First-principles data

Compound, Space group, Method, Calculated width of the largest electronic gap close to EF [eV], Calculated ε(lowest unoccupied) − ε(highest occupied) [eV], lab value
chalcopyrite silver indium sulfide, I-42d, SCAN0, 2.370, 2.370, band gap = 1.9 eV (chalcopyrite)